Within r2SCAN, against HSE06's band edges, the Co interstitial (Co_i) in Cu2SiTe2Se [Cmc2_1] is found to have a defect's donor level, below the conduction-band bottom of 0.58 eV, a defect's acceptor level, above the valence-band top of 0.92 eV and a defect's deepest level, from the nearer band edge of 0.43 eV.
Within r2SCAN, against HSE06's band edges, interstitial Cu in Al2Si2O7 [C2/c] is found to have a defect's donor level, below the conduction-band bottom of 1.88 eV, a defect's acceptor level, above the valence-band top of 5.31 eV and a defect's deepest level, from the nearer band edge of 1.88 eV.
A substitutional B impurity at the C site (B_C) in C5H7ON3S·3H2O [P-1] was studied in r2SCAN+rVV10, against HSE06's band edges, where its defect's donor level, below the conduction-band bottom equals 3.96 eV, its defect's acceptor level, above the valence-band top equals 1.54 eV, its defect's deepest level, from the nearer band edge equals 1.54 eV, its peak of the defect's emission equals 2.10 eV and its defect's classical barrier to capture equals 1.98 eV.
Within r2SCAN, against HSE06's band edges, a substitutional Ti impurity at the vanadium site (Ti_V) in thortveitite-type zinc pyrovanadate is found to have a defect's donor level, below the conduction-band bottom of 2.53 eV, a defect's acceptor level, above the valence-band top of 1.05 eV, a defect's deepest level, from the nearer band edge of 1.05 eV, a peak of the defect's emission of 1.89 eV and a defect's classical barrier to capture of 0.82 eV.
Within r2SCAN+rVV10, against HSE06's band edges, the Co interstitial (Co_i) in ZrSnO3 [R-3] is found to have a defect's donor level, below the conduction-band bottom of 1.03 eV, a defect's acceptor level, above the valence-band top of 1.94 eV and a defect's deepest level, from the nearer band edge of 1.03 eV.
Within r2SCAN, against HSE06's band edges, a substitutional Ni impurity at the Sn site (Ni_Sn) in ZrSnO4 [Cmmm] is found to have a defect's donor level, below the conduction-band bottom of 3.52 eV, a defect's acceptor level, above the valence-band top of 1.60 eV and a defect's deepest level, from the nearer band edge of 1.89 eV.
Within r2SCAN, against HSE06's band edges, interstitial N in Ga3AlP4 [I-42m] is found to have a defect's donor level, below the conduction-band bottom of 2.13 eV, a defect's acceptor level, above the valence-band top of 1.36 eV and a defect's deepest level, from the nearer band edge of 0.93 eV.
Within r2SCAN, against HSE06's band edges, a substitutional Cr impurity at the Si site (Cr_Si) in silica [Ibam] is found to have a defect's donor level, below the conduction-band bottom of 5.56 eV, a defect's acceptor level, above the valence-band top of 5.09 eV, a defect's deepest level, from the nearer band edge of 2.53 eV, a peak of the defect's emission of 3.72 eV and a defect's classical barrier to capture of 2.53 eV.
Within a hydrogen-like model (on r2SCAN's band mass), a substitutional In impurity at the Hg site (In_Hg) in ordered Hg0.25Zn0.75O [Pmn2_1] (remark: a hydrogen-like estimate) is found to have a defect's donor level, below the conduction-band bottom of 0.01 eV and a defect's deepest level, from the nearer band edge of 0.01 eV.
A Ga self-interstitial (Ga_i) in ordered GaSb0.25As0.75 [P-43m] was studied in a hydrogen-like model (on r2SCAN+rVV10's band mass) (remark: a hydrogen-like estimate), where its defect's donor level, below the conduction-band bottom equals 0.01 eV and its defect's deepest level, from the nearer band edge equals 0.01 eV.
The F interstitial (F_i) in cassiterite (tin dioxide) was studied in r2SCAN, against HSE06's band edges, where its defect's donor level, below the conduction-band bottom equals 0.99 eV, its defect's acceptor level, above the valence-band top equals 1.85 eV and its defect's deepest level, from the nearer band edge equals 0.99 eV.
Within r2SCAN, against HSE06's band edges, interstitial Co in SiB3 [Imma] is found to have a defect's donor level, below the conduction-band bottom of 0.82 eV, a defect's acceptor level, above the valence-band top of 1.84 eV and a defect's deepest level, from the nearer band edge of 0.82 eV.
Within r2SCAN, against HSE06's band edges, the Li interstitial (Li_i) in zirconia [Pca2_1] is found to have a defect's donor level, below the conduction-band bottom of 0.71 eV and a defect's deepest level, from the nearer band edge of 0.71 eV.
A substitutional C impurity at the N site (C_N) in PNF2 [Cmc2_1] was studied in r2SCAN+rVV10, against HSE06's band edges, where its defect's donor level, below the conduction-band bottom equals 6.94 eV, its defect's acceptor level, above the valence-band top equals 3.53 eV, its defect's deepest level, from the nearer band edge equals 3.53 eV, its peak of the defect's emission equals 2.95 eV and its defect's classical barrier to capture equals 1.84 eV.
The Co interstitial (Co_i) in Cd2GeSiP4 [I-4] was studied in r2SCAN, against HSE06's band edges, where its defect's donor level, below the conduction-band bottom equals 1.18 eV, its defect's acceptor level, above the valence-band top equals 1.63 eV and its defect's deepest level, from the nearer band edge equals 0.90 eV.
Within r2SCAN, against HSE06's band edges, Mo on Ta's site in Li4Ta3NbO12 [R3] is found to have a defect's donor level, below the conduction-band bottom of 1.52 eV, a defect's acceptor level, above the valence-band top of 3.83 eV and a defect's deepest level, from the nearer band edge of 1.52 eV.
Within r2SCAN, against HSE06's band edges, interstitial C in Lu2Mo4O15 [P21/c] is found to have a defect's donor level, below the conduction-band bottom of 1.77 eV, a defect's acceptor level, above the valence-band top of 4.30 eV and a defect's deepest level, from the nearer band edge of 2.11 eV.
A substitutional Fe impurity at the Si site (Fe_Si) in bismuth silicon oxide [I23] was studied in r2SCAN, against HSE06's band edges, where its defect's donor level, below the conduction-band bottom equals 2.35 eV, its defect's acceptor level, above the valence-band top equals 1.26 eV and its defect's deepest level, from the nearer band edge equals 1.26 eV.
Within r2SCAN, against HSE06's band edges, the Br interstitial (Br_i) in LaAl3O6 [C2/c] is found to have a defect's donor level, below the conduction-band bottom of 3.78 eV, a defect's acceptor level, above the valence-band top of 1.93 eV and a defect's deepest level, from the nearer band edge of 1.93 eV.
The Cu interstitial (Cu_i) in Al2CTe [I-42d] was studied in a hydrogen-like model (on r2SCAN's band mass) (remark: a hydrogen-like estimate), where its defect's donor level, below the conduction-band bottom equals 0.03 eV and its defect's deepest level, from the nearer band edge equals 0.03 eV.
The O interstitial (O_i) in ordered CdSe0.75S0.25 [Pmn2_1] was studied in r2SCAN, against HSE06's band edges, where its defect's donor level, below the conduction-band bottom equals 1.36 eV and its defect's deepest level, from the nearer band edge equals 0.32 eV.
In on Cd's site in CdBe4Te5 [I-4m2] was studied in r2SCAN+rVV10, against HSE06's band edges, where its defect's donor level, below the conduction-band bottom equals 0.86 eV, its defect's acceptor level, above the valence-band top equals 1.71 eV and its defect's deepest level, from the nearer band edge equals 0.86 eV.
The Ni interstitial (Ni_i) in PtGe64 [R-3m] was studied in r2SCAN, against HSE06's band edges, where its defect's donor level, below the conduction-band bottom equals 0.20 eV and its defect's deepest level, from the nearer band edge equals 0.15 eV.
The H interstitial (H_i) in SrMg2P2 [P-3m1] was studied in r2SCAN, against HSE06's band edges, where its defect's donor level, below the conduction-band bottom equals 0.92 eV, its defect's deepest level, from the nearer band edge equals 0.92 eV, its defect's acceptor level, above the valence-band top equals 1.19 eV and its formation energy of interstitial H⁺ at the valence-band top equals 0.47 eV.